PBEsol+SOC gives Ag$_5$Cu (space group P-3m1) a density of states N(E) averaged over approximately E$_F$ ± 0.4 eV of 0.258 states/eV per atom.
PBEsol gives In4Al2N5As (space group Cm) a density of states N(E) averaged over approximately E$_F$ ± 0.4 eV of 0.078 states/eV per atom.
r²SCAN+rVV10 predicts that a substitutional chromium impurity at the manganese site in LaMn$_2$GeSi (space group I4mm) (sublattice concentration 1/10) has a density of states N(E) averaged over approximately E$_F$ ± 0.4 eV of 0.526 states/eV per atom, a spin polarisation in the vicinity of the Fermi level of -37.46 %, a total magnetic moment per cell of 38.98 μ_B and a largest local spin magnetic moment μ$_{spin}$ of 3.937 μ_B.
HSE12s predicts that TaNbMoP$_3$ (space group Cm) has a density of states N(E) averaged over approximately E$_F$ ± 0.4 eV of 0.331 states/eV per atom.
optPBE-vdW gives La2Pt3Zn2 (space group P21/m) a density of states N(E) averaged over approximately E$_F$ ± 0.4 eV of 0.518 states/eV per atom.
HSE06 predicts that neutral interstitial aluminum in Ti$_3$AlC (space group Cmcm) (30-atom simulation cell) has a density of states N(E) averaged over approximately E$_F$ ± 0.4 eV of 0.441 states/eV per atom.
HSE06 gives neutral antimony on the scandium site (14-fold site) in Sc$_5$Sn$_2$Sb (space group I4/mcm) (32-atom simulation cell) (remark: doubtful: the average over energy may be far from the value at the Fermi level itself, and can even change the other way) a density of states N(E) averaged over approximately E$_F$ ± 0.4 eV of 0.712 states/eV per atom.
optPBE-vdW gives a neutral Hf vacancy in VHfNbC3 (space group P3m1) (24-atom cell) a density of states N(E) averaged over approximately E$_F$ ± 0.4 eV of 0.366 states/eV per atom.
HSE06 gives a neutral hydrogen interstitial in Hf$_6$O (space group R-3) (28-atom simulation cell) a density of states N(E) averaged over approximately E$_F$ ± 0.4 eV of 0.384 states/eV per atom.
r²SCAN gives a neutral Y vacancy in YNiO3 (space group R-3c) (40-atom cell) a density of states N(E) averaged over approximately E$_F$ ± 0.4 eV of 0.196 states/eV per atom, a total magnetic moment per cell of 4.999 μ_B and a largest local spin magnetic moment μ$_{spin}$ of 0.906 μ_B.
r²SCAN predicts that CoNi$_2$Sb (space group P4/mmm) has a density of states N(E) averaged over approximately E$_F$ ± 0.4 eV of 0.835 states/eV per atom.
HISS gives Au3Ag4In5 (space group Cm) a density of states N(E) averaged over approximately E$_F$ ± 0.4 eV of 0.230 states/eV per atom.